First-principles data

Crystal & Space group & Theory & Remark & Formation energy from the elements [eV/atom] \\
\hline
SbSeS & No. 8 & LDA & doubtful: it includes the strain energy of another functional's geometry & -0.23 \\
InAl3Sb4 & Cm & PBEsol & - & -0.10 \\